| Crystal | Case | Method | Remark | Smallest distance between an ruthenium atom and any aluminum atom [Å] | Smallest distance between an ruthenium atom and any nickel atom [Å] | Shortest Ru-Ru contact [Å] | Bader-analysis charge state of the ruthenium solute (negative = electrons gained) [e] | Δδn (normal expansion, relative to clean GB) [Å] |
|---|---|---|---|---|---|---|---|---|
| Ru substituting for Al at the Σ5 (310)[001] symmetric tilt grain boundary in CsCl-type NiAl | 3.86 solute atoms per nm² | DFT (r2SCAN) | the solute changed the boundary's structure | 2.36 | 2.54 | 2.86 | -0.92 | -0.04 |